First-principles data

Calculations on hexagonal lanthanum oxysulphide ((0001) plane strained biaxially by +2.4%, remaining dimensions unchanged) with MACE-MPA-0 (machine-learned potential) yield a strain energy E_s of 14.29 meV/atom and a mean biaxial stress (tension positive) of 4.506 GPa. Calculations on rocksalt calcium monotelluride (biaxial ε_∥ = +1%, (001) plane) with r2SCAN yield a strain energy E_s of 1.833 meV/atom and a mean biaxial stress (tension positive) of 0.943 GPa. With PET-OMAD-S (machine-learned potential), we obtain for NaYSe2 [R-3m, no. 166] (biaxial ε_∥ = -1.6%, (0001) plane) a strain energy E_s of 3.825 meV/atom and a mean biaxial stress (tension positive) of -1.542 GPa. With PET-OMAD-S (machine-learned potential), we obtain for zinc telluride (biaxial ε_∥ = +3%, (001) plane) a strain energy E_s of 9.300 meV/atom and a mean biaxial stress (tension positive) of 1.741 GPa. Calculations on TiSiC2 [R3m, no. 160] (+2% axial strain in the [1-100] direction) with PET-OMat-S (machine-learned potential) yield a strain energy E_s of 3.640 meV/atom and an axial stress under uniaxial loading (tensile positive) of 5.081 GPa. Calculations on brucite MgH2O2 [P-3m1] (+3% biaxial strain in the (0001) plane) with LDA yield a strain energy E_s of 8.606 meV/atom and a mean biaxial stress (tension positive) of 6.183 GPa. With PET-OMat-S (machine-learned potential), we obtain for half-Heusler YNiSb (+3% axial strain in the [001] direction) a strain energy E_s of 9.632 meV/atom and an axial stress under uniaxial loading (tensile positive) of 4.594 GPa. Calculations on δ′-niobium(III) nitride [P63/mmc, no. 194] (biaxial ε_∥ = +2%, (0001) plane) with PET-MAD-S 1.6 (machine-learned potential) yield a strain energy E_s of 16.48 meV/atom and a mean biaxial stress (tension positive) of 11.98 GPa. With LDA, we obtain for zincblende aluminum monophosphide [F-43m, no. 216] (biaxial ε_∥ = +1.6%, (110) plane) a strain energy E_s of 5.794 meV/atom and a mean biaxial stress (tension positive) of 2.865 GPa. With PET-OMat-S (machine-learned potential), we obtain for AlBP2 [P-4m2, no. 115] (biaxial ε_∥ = -2.25%, (110) plane) a strain energy E_s of 10.90 meV/atom and a mean biaxial stress (tension positive) of -4.930 GPa. With PBE+D3, we obtain for cubic boron nitride (biaxial ε_∥ = +3%, (001) plane) a strain energy E_s of 27.44 meV/atom and a mean biaxial stress (tension positive) of 24.04 GPa. With PBEsol+D3, we obtain for AlBNAs [R3m, no. 160] (biaxial ε_∥ = +1.6%, (10-10) plane) a strain energy E_s of 6.919 meV/atom and a mean biaxial stress (tension positive) of 5.669 GPa. With r2SCAN, we obtain for ordered Sn0.25Si0.75 [Fmm2, no. 42] ((001) plane strained biaxially by +1%, remaining dimensions unchanged) a strain energy E_s of 2.548 meV/atom and a mean biaxial stress (tension positive) of 1.626 GPa. Calculations on AlB2N2P [I-4m2, no. 119] ((001) plane strained biaxially by +2.4%, remaining dimensions unchanged) with PET-MAD-S 1.6 (machine-learned potential) yield a strain energy E_s of 14.88 meV/atom and a mean biaxial stress (tension positive) of 10.12 GPa. With PBE, we obtain for rocksalt magnesium monosulfide (shear strain of +1.5% between the [110] and [001] directions) a strain energy E_s of 0.681 meV/atom and a shearing stress of 0.813 GPa. Calculations on rocksalt lead monotelluride (biaxial ε_∥ = +0.5%, (001) plane) with PET-OMat-S (machine-learned potential) yield a strain energy E_s of 0.546 meV/atom and a mean biaxial stress (tension positive) of 0.485 GPa.